DFT results

Cu$_{3}$YB$_{2}$ (space group P6/mmm) was studied in SevenNet-0 (machine-learned potential), where its C44 equals 78.15 GPa, its Poisson's ratio (Hill) equals 0.336, its longitudinal wave velocity of the polycrystalline aggregate equals 6.451 km/s, its transverse acoustic velocity v$_{T}$ in polycrystalline form equals 3.205 km/s and its θ$_{D}$^el equals 463.3 K. PbGeO$_{3}$ (space group Pmmn) was studied in rev-vdW-DF2, where its lowest zone-centre optic mode frequency (negative when imaginary) equals -169.2 cm-1, its photon energy at which the absorption coefficient reaches 10 μm⁻¹ equals 3.280 eV, its reflectance at 589 nm equals 19.87 %, its real refractive index (589 nm) equals 2.608, its k (589 nm) equals 0.000 and its real refractive index (193 nm) equals 2.266. When PbGeO3 (phase not stated) is measured, the refractive index is 2.042 (mean index). Y$_{2}$GeC (space group P6$_{3}$/mmc) was studied in PBEsol, where its electronic DOS in a window of about ±0.2 eV centered on the Fermi energy equals 0.270 states/eV per atom, its Voigt–Reuss–Hill shear modulus equals 58.32 GPa, its aggregate Young's modulus Y (VRH) equals 143.7 GPa, its C11 equals 165.0 GPa, its C12 equals 56.34 GPa and its C13 equals 44.75 GPa. Within rSCAN, Cu$_{2}$AgO$_{4}$ (space group Imma) (-1% isotropic strain within the (010) plane) is found to have an electronic DOS in a window of about ±0.4 eV centered on the Fermi energy of 0.435 states/eV per atom. NiZr$_{2}$SbP (space group P6$_{3}$/mmc) was studied in BLYP (remark: doubtful: it includes the strain energy of another functional's geometry), where its formation energy per atom equals -0.78 eV per atom. Within BLYP, YBi$_{2}$S$_{4}$I (space group C2/m) is found to have a computed E$_{g}$ of 1.29 eV. GdAsSO$_{2}$ (space group Cm) was studied in r2SCAN, where its net magnetization equals 1.40 μ_B/atom. Within PBEsol, PdNi5 (space group P-62m) is found to have a V/N of 11.2 Å³ per atom. SnAlBa$_{2}$P (space group P2$_{1}$/m) was studied in SevenNet-0 (machine-learned potential), where its Voigt–Reuss–Hill shear modulus equals 12.39 GPa, its aggregate Young's modulus Y (VRH) equals 32.33 GPa, its Poisson's ratio (Hill) equals 0.305, its longitudinal wave velocity of the polycrystalline aggregate equals 3.252 km/s, its transverse acoustic velocity v$_{T}$ in polycrystalline form equals 1.723 km/s and its θ$_{D}$^el equals 173.8 K. Within r²SCAN+rVV10, MoSnSeTe$_{3}$ (space group P$\bar{6}$m2) is found to have a computed E$_{g}$ of 0.00 eV. Ba$_{6}$K$_{3}$SbAs$_{2}$O$_{3}$ (space group C2/m) was studied in HSE06, where its computed E$_{g}$ equals 0.99 eV. Cs2N3I (space group P4/mbm) (on the lattice of Cs2N3Br) was studied in PBEsol, where its computed E$_{g}$ equals 3.90 eV. Within HSE06, ScMnGa (space group P4/nmm) is found to have an electronic DOS in a window of about ±0.2 eV centered on the Fermi energy of 0.438 states/eV per atom, a spin polarization P close to the Fermi level of 13.37 % and a largest on-site spin moment of 3.810 μ_B. MnMgSe$_{2}$ (space group P4/mmm) (P = 2.5 GPa) was studied in PBEsol (remark: not the ground state), where its electronic DOS in a window of about ±0.4 eV centered on the Fermi energy equals 0.299 states/eV per atom, its spin polarization P close to the Fermi level equals -2.89 %, its largest on-site spin moment equals 4.127 μ_B, its MAE per atom (> 0 for easy axis) equals -0.011 meV per atom, its volumetric magnetocrystalline anisotropy K$_{mc}$ (positive for easy axis, negative for easy plane) equals -0.095 MJ/m³ and its orbital magnetic moment μ$_{L}$ of the most magnetic species equals 0.019 μ_B. Pd$_{3}$W (space group Pm$\bar{3}$n) (using the WNi$_{3}$ cell parameters) was studied in r2SCAN, where its incompressibility equals 714 GPa. Within DD-PBE0, MgCaSrPAs (space group Cmc2$_{1}$) is found to have a computed E$_{g}$ of 1.79 eV. Within HSE12, InOsHf$_{2}$ (space group P4/mmm) is found to have a lowest zone-centre optic mode frequency (negative when imaginary) of 62.24 cm-1. Ge$_{3}$Sc$_{2}$Se$_{3}$Te$_{3}$ (space group R3m) (P = 2 GPa) was studied in rev-vdW-DF2, where its V/N equals 24.8 Å³ per atom. HgZnSSe (space group P3m1) (using the CdHgSSe cell parameters) was studied in PET-OMat-S (machine-learned potential) (remark: without LO-TO splitting), where its top zone-centre optical mode equals 231 cm-1. MgSc2SiO6 (space group R-3) was studied in PBEsol (remark: doubtful), where its m$_{h}$* (harmonic average over directions) equals 2.380 m0. La$_{2}$SbSe (space group Imma) was studied in PBEsol, where its formation energy per atom equals -1.63 eV per atom. Co$_{2}$Pt$_{2}$GeSi$_{3}$ (space group Pm) ([001], [010] shear strain component = +3.6%) was studied in PBEsol, where its electronic DOS in a window of about ±0.2 eV centered on the Fermi energy equals 0.233 states/eV per atom, its total energy per atom referenced to zero strain equals 6.288 meV per atom and its shear stress τ equals 4.159 GPa. HfCaN$_{2}$O$_{8}$ (space group P$\bar{3}$) was studied in HSE06+BSE, where its binding energy E$_{b}$ of the lowest-energy direct exciton equals 1.226 eV, its energy of the first bright exciton equals 4.360 eV and its index of refraction n at a wavelength of 589 nm accounting for electron-hole attraction equals 1.935. PO2 (space group P21/c) was studied in r²SCAN+D3(BJ), where its density equals 2.829 g/cm^3, its average nearest-neighbor distance equals 1.492 Å, its cell parameter a equals 6.029 Å, its b-axis length equals 5.573 Å, its c lattice constant equals 4.701 Å and its lattice angle β of the conventional cell equals 110.6 °. In the lab, PO2 (orthorhombic) shows a density of 2.539 g/cm³ (293 K).